DFT results

Crystal, Space group, Method, Result
Hf6Ni7Ga16, Fm-3m, DFT-r2SCAN, elastic shear modulus 73.2 GPa; Young's modulus E 188 GPa; Poisson's ratio σ 0.28; crystal density 10.1 g/cc; bulk modulus B 144 GPa; universal anisotropy factor AU 0.08
MoRhIr2, Amm2, DFT-r2SCAN, main component Vzz of the EFG tensor at Rh -1.45 ×10²¹ V/m²; (Vxx − Vyy)/Vzz at the Rh site 0.52
C8H12CdN8O4, P21/c, DFT-HSE06, calculated VBM–CBM gap 4.0 eV
marcasite-type PtBi2, -, r2SCAN+rVV10, C_abs/V of a small sphere in water (400–700 nm) 11 μm²/μm³; C_abs/V of a small sphere in water (700–1350 nm) 4.2 μm²/μm³
La4CoAg, P21/m, DFT-r2SCAN, formation energy -0.1 eV per atom
SmFeSi, P4/nmm, DFT-r2SCAN, formation energy -0.5 eV per atom
Mg2HgF6, P-31m, DFT-r2SCAN, conduction-band effective mass 0.62 m₀
Pd8Ga2Al, Immm, DFT-r2SCAN, "real relative permittivity (n² − k²) at 633 nm -5.8; optical dielectric constant (imaginary part, 633 nm) 21"
TiRuF6, R-3, r2SCAN+U, band-gap shift per unit pressure -61.7 meV/GPa; calculated band gap volume deformation potential 1.24 eV; calculated dE_g^dir/d ln V 0.54 eV; bulk modulus B 20.1 GPa
RbTlCdCl6, P312, r2SCAN+rVV10, Rb 4p PDOS per atom integrated over occupied states 6.0; centre of gravity of the occupied Rb 4p states with respect to the top of the valence band -8.16 eV; Tl 6s PDOS per atom integrated over occupied states 1.0; centre of gravity of the occupied Tl 6s states with respect to the top of the valence band -5.47 eV; Tl 6p PDOS per atom integrated over occupied states 1.3; Cd 4d PDOS per atom integrated over occupied states 10
ZrCoCuIn, F-43m, DFT-r2SCAN, dNN(Co–In) 2.76 angstrom; dNN(Zr–Co) 2.76 angstrom; dNN(Zr–Cu) 2.76 angstrom
PdAu6Sn, Amm2, DFT-r2SCAN, nearest-neighbour Au–Au distance 2.81 angstrom; dNN(Pd–Sn) 2.85 angstrom
La4InSnN, Cmcm, DFT-r2SCAN, single-crystal elastic constant C44 18.6 GPa; single-crystal elastic constant C55 38.8 GPa; single-crystal elastic constant C66 21.4 GPa
LaPtIn6, P4/mmm, DFT-r2SCAN, color coordinate L* 83; CIELAB a* 0.00; CIELAB b* -2; colour coordinate C* (CIELAB) 2
CdInAlCl6, P312, r2SCAN+rVV10, energy above the ground-state hull 59 meV/atom; atomization energy per atom 3.22 eV per atom; crystal density 3.13 g/cc
Rb3PuV2O8, P-3m1, r2SCAN shifted to the HSE06 gap, RI at 589 nm (polarization ⊥ c) 2.09; refractive index along the c axis at 589 nm 2.01